Calculations on CdSnO2 (P4mm) (at 1 GPa) with DFT-LDA yield a calculated band gap of 0.29 eV.
With GGA-PBE, we obtain for CaMgF₄ (No. 65) (uniaxial strain ∥ [100]: +3.6%, transverse dimensions constant) a static dielectric constant of 6.5.